Computed values

amorphous InGaZnO4 generated with a cooling rate of 270 K/ps, O atom (bonded to 2 In, 1 Ga and 1 Zn; 3.18 Å from the defect) at an O vacancy holding one H (charge -1; as H on metal; the missing O was bonded to 2 In, 1 Ga and 1 Zn; nearest metals Ga at 1.8 Å, Zn at 1.9 Å, In at 2.3 Å, In at 3.5 Å and In at 3.6 Å) / LAK on r²SCAN geometries (remark: such values missed their lab check; a learned potential made the glass; metals trap two of the electrons, and in HSE06 such forms are almost never as stable as charge +1; includes a lasting rearrangement of the glass) / C_Q(¹⁷O): 0.73 MHz
OH adsorbate on non-crystalline SiO2 with an areal density of 4.1 Si-CH3 groups per nm², coverage 0.69 per nm², intact / ωB97M-V//r²SCAN+rVV10 (remark: not checked against measurements; one small patch, and a learned potential made the glass; at best metastable, as a reacted form is lower in r2SCAN+rVV10; a bond of the surface opens) / E_slab+ads − E_slab − E_ads,free: -1.31 eV
isolated slab with 6 metal-atom layers built from bulk ferroelectric Pca21 HfO2 in the (010) orientation, polar axis c, with 1 × (O replaced by 2 F) on each face per 26 Å² cell / r²SCAN+rVV10 (remark: not checked against measurements; the k-mesh can miss a band edge) / ionization energy averaged over both surfaces: 9.04 eV / electron affinity averaged over both surfaces: 4.13 eV / calculated E_gap (counting any surface states): 4.91 eV